Crystal & Space group & System & Method & Result \\
\hline
tetragonal Cs$_2$AgAuCl$_6$ & I4/mmm & under uniaxial strain of +2.4% in the [001] direction & DFT-LDA & energy relative to the unstrained structure 1.545 meV/atom; tension-positive uniaxial stress 0.954 GPa \\
trigonal Ga$_2$Al$_4$AsBi$_5$ & P3m1 & biaxially strained by +2% in the (11-20) plane, cell otherwise fixed & DFT (PBEsol) & energy relative to the unstrained structure 7.488 meV/atom; mean in-plane stress (negative in compression) 1.983 GPa \\
monoclinic Ca$_4$SbBr$_5$ & C2/m & under uniaxial strain of +1.5% in the [010] direction & PET-OMat-S (machine-learned potential) & energy relative to the unstrained structure 0.916 meV/atom; tension-positive uniaxial stress 0.559 GPa \\
AgSbGa$_2$S$_5$ & - & 2D sheet, biaxially strained in plane by +1% & DFT (PBEsol) & energy relative to the unstrained structure 1.001 meV/atom; average in-plane stress σ$_{2D}$ (+ tensile, − compressive) 1.422 N/m \\
tetragonal Nb$_2$Co$_2$SiGe & P-4m2 & +2.4% strain along [001], no Poisson relaxation & MS-PBEl & energy relative to the unstrained structure 8.672 meV/atom; tension-positive uniaxial stress 7.801 GPa \\
Cs3RhF6 & C2/m & +2% uniaxial strain along [010], other dimensions held & DFT (PBEsol) & energy relative to the unstrained structure 0.626 meV/atom; tension-positive uniaxial stress 0.864 GPa \\
monoclinic PtPd$_2$Zn$_6$ & C2/m & -2.25% equibiaxial strain in (001) & SevenNet-l3i5 (machine-learned potential) & energy relative to the unstrained structure 4.589 meV/atom; mean in-plane stress (negative in compression) -2.235 GPa \\
rhombohedral Sc$_5$CuSe$_6$S$_2$ & R3m & +1% equibiaxial strain in (0001) & DFT (PBEsol) & energy relative to the unstrained structure 1.278 meV/atom; mean in-plane stress (negative in compression) 0.965 GPa \\
paramelaconite (Cu$_4$O$_3$) & - & -2.4% equibiaxial strain in (110) & CHGNet 0.3.0 (machine-learned potential) & energy relative to the unstrained structure 2.674 meV/atom; mean in-plane stress (negative in compression) -1.378 GPa \\
orthorhombic Ti$_5$Al & Cmmm & -1.6% equibiaxial strain in (001) & DFT (PBEsol) & energy relative to the unstrained structure 4.015 meV/atom; mean in-plane stress (negative in compression) -2.423 GPa \\
La2Pt2CuAuZn4 & P-4m2 & +0.75% uniaxial strain along [110] & PET-OMAD-S (machine-learned potential) & energy relative to the unstrained structure 0.130 meV/atom; tension-positive uniaxial stress 0.283 GPa \\
Y2ScZn6Al6 & Fmmm & +1.2% uniaxial strain along [001] & PET-OMat-S (machine-learned potential) & energy relative to the unstrained structure 0.860 meV/atom; tension-positive uniaxial stress 1.266 GPa \\
tetragonal CsSnBr$_3$ & - & biaxially strained by +3% in the (001) plane, cell otherwise fixed & DFT (PBEsol) & energy relative to the unstrained structure 8.845 meV/atom; mean in-plane stress (negative in compression) 1.216 GPa \\
monoclinic FrAgSnCl$_2$F$_4$ & C2 & biaxially strained by +1.6% in the (001) plane, cell otherwise fixed & r2SCAN meta-GGA & energy relative to the unstrained structure 1.769 meV/atom; mean in-plane stress (negative in compression) 0.660 GPa \\
delta-GaSe & P63mc & +1.2% shear strain between [11-20] and [0001] & PET-OMAD-S+D3(BJ) (machine-learned potential) & energy relative to the unstrained structure 0.132 meV/atom; tangential stress 0.152 GPa \\
orthorhombic Pb$_4$Sn$_3$S$_7$ & Imm2 & under uniaxial strain of -1.5% in the [100] direction & r2SCAN meta-GGA & energy relative to the unstrained structure 1.114 meV/atom; tension-positive uniaxial stress -0.911 GPa \\
rhombohedral Ga$_4$AlInN$_6$ & R3 & biaxially strained by +2% in the (11-20) plane, cell otherwise fixed & GFN1-xTB (tight binding) & energy relative to the unstrained structure 7.369 meV/atom; mean in-plane stress (negative in compression) 4.179 GPa \\
orthorhombic Sc$_3$In$_2$N$_5$ & Immm & +1.5% equibiaxial strain in (100) & r2SCAN meta-GGA & energy relative to the unstrained structure 7.194 meV/atom; mean in-plane stress (negative in compression) 6.316 GPa \\
monoclinic Ti$_2$CdI$_4$ & C2/m & +0.8% equibiaxial strain in (001) & r2SCAN meta-GGA & energy relative to the unstrained structure 0.265 meV/atom; mean in-plane stress (negative in compression) 0.270 GPa \\
monoclinic LaAg$_5$Se$_4$ & C2/m & +0.8% equibiaxial strain in (100) & MACE-MPA-0 (machine-learned potential) & energy relative to the unstrained structure 0.488 meV/atom; mean in-plane stress (negative in compression) 0.393 GPa \\
monoclinic Ga$_2$Al$_6$N$_6$AsP & Cm & under uniaxial strain of +2% in the [100] direction & MACE-MPA-0 (machine-learned potential) & energy relative to the unstrained structure 2.800 meV/atom; tension-positive uniaxial stress 3.447 GPa \\
Hf2Ti3CN4 & I4mm & -3% biaxial strain in the (110) plane, other dimensions held & CHGNet 0.3.0 (machine-learned potential) & energy relative to the unstrained structure 32.86 meV/atom; mean in-plane stress (negative in compression) -18.08 GPa \\
rock-salt PbS & - & +0.5% equibiaxial strain in (110) & r2SCAN meta-GGA & energy relative to the unstrained structure 0.401 meV/atom; mean in-plane stress (negative in compression) 0.527 GPa \\
tetragonal Ba$_2$TiSnO$_6$ & P4/mmm & [001]–[110] shear strain: +3.6% & SevenNet-l3i5 (machine-learned potential) & energy relative to the unstrained structure 5.683 meV/atom; tangential stress 3.648 GPa \\